DFT results

With GFN1-xTB (tight binding), we obtain for Be₄Se₃S (P4̄3m) (-1% equibiaxial strain in (111)) a min. optical phonon freq. at Γ (imag. as negative) of 167.3 cm-1.

Calculations on layered hexagonal AlN (P63/mmc) (-1.5% biaxial strain in the (10-10) plane) with r²SCAN yield a min. optical phonon freq. at Γ (imag. as negative) of 340.6 cm-1, an average high-frequency dielectric constant of 4.276 and an orientationally averaged refractive index in the long-wavelength limit of 2.068. Experimentally, unstrained AlN (P63mc) has an electronic permittivity of 4.6 and a refractive index of 2.1 (infrared).

Calculations on AgPbN (P6₃mc) with PET-OMat-S (machine-learned potential) yield a min. optical phonon freq. at Γ (imag. as negative) of -30.74 cm-1.

With PBE+D3(BJ), we obtain for w-BN (P63mc) (-0.75% biaxial strain in the (0001) plane) a min. optical phonon freq. at Γ (imag. as negative) of 474.6 cm-1 and an average high-frequency dielectric constant of 4.599. When unstrained BN (phase not stated) is measured, the electronic permittivity is 4.5 (optical dielectric constant).

Calculations on Ge₂Ga₂Te₅ (P3̄m1) with rVV10 yield a min. optical phonon freq. at Γ (imag. as negative) of -58.10 cm-1.

Calculations on TaNb (Cmmm) with r²SCAN yield a min. optical phonon freq. at Γ (imag. as negative) of 115.1 cm-1.

Calculations on β-CuCl (uniaxial strain ε = -1% along [11̄00]) with GFN1-xTB (tight binding) yield a min. optical phonon freq. at Γ (imag. as negative) of 50.61 cm-1.

Calculations on SnGe2O6 (C2/c) with r²SCAN yield a min. optical phonon freq. at Γ (imag. as negative) of 71.64 cm-1.

With DFT-LDA, we obtain for a sheet of NiSe a min. optical phonon freq. at Γ (imag. as negative) of 82.69 cm-1.

Calculations on Ga₄TeSe₂S (P3m1) (-2.4% equibiaxial strain in (0001)) with PBE+D3(BJ) yield a min. optical phonon freq. at Γ (imag. as negative) of 19.47 cm-1.

With GGA-PBEsol, we obtain for Sc₄AlN₅ (I4/mmm) a min. optical phonon freq. at Γ (imag. as negative) of 60.95 cm-1.

With vdW-DF-cx, we obtain for wurtzite SiGe (P63mc) (+3.6% biaxial strain in the (0001) plane, other dimensions held) a min. optical phonon freq. at Γ (imag. as negative) of 67.07 cm-1.

With SevenNet-0 (machine-learned potential), we obtain for Rb₂AuCuO₄ (Amm2) a min. optical phonon freq. at Γ (imag. as negative) of 53.74 cm-1.

Calculations on Y₄Bi₃Sb (Pm3̄m) (+3% [110]/[001] shear strain) with r²SCAN yield a min. optical phonon freq. at Γ (imag. as negative) of 52.06 cm-1.

Calculations on Pb3HfTi2O9 (Cmmm) with MACE-MPA-0 (machine-learned potential) yield a min. optical phonon freq. at Γ (imag. as negative) of -180.1 cm-1.

With MACE-MPA-0 (machine-learned potential), we obtain for GaBNP (P3m1) (15 GPa) a min. optical phonon freq. at Γ (imag. as negative) of 124.8 cm-1.

Calculations on SnSi₇Ge₈ (P4̄m2) with PET-OMAD-S (machine-learned potential) yield a min. optical phonon freq. at Γ (imag. as negative) of 39.99 cm-1.

With GGA-PBEsol, we obtain for Li₃W₄O₁₂ (Im3̄m) a min. optical phonon freq. at Γ (imag. as negative) of -173.9 cm-1.

With PET-OMAD-S (machine-learned potential), we obtain for Sn₂Ge₃SiN₈ (Cm) a min. optical phonon freq. at Γ (imag. as negative) of 128.2 cm-1.

With GGA-PBEsol, we obtain for GaAs (R3̄m) (lattice parameters set to GaP values) a min. optical phonon freq. at Γ (imag. as negative) of 24.45 cm-1.

Calculations on CdMg4SSe4 (Imm2) with PET-OMat-S (machine-learned potential) yield a min. optical phonon freq. at Γ (imag. as negative) of 42.32 cm-1.

Calculations on an isolated sheet of GeSe (lattice parameters set to GeTe values) with PET-OMAD-S (machine-learned potential) yield a min. optical phonon freq. at Γ (imag. as negative) of 32.45 cm-1.

With GGA-PBE, we obtain for Hg₂ZnS₂Se (P3m1) (uniaxial strain ε = -1% along [11̄00]) a min. optical phonon freq. at Γ (imag. as negative) of 22.67 cm-1.

With PBE+D3(BJ), we obtain for CaMgAsI (Pmm2) a min. optical phonon freq. at Γ (imag. as negative) of 33.45 cm-1.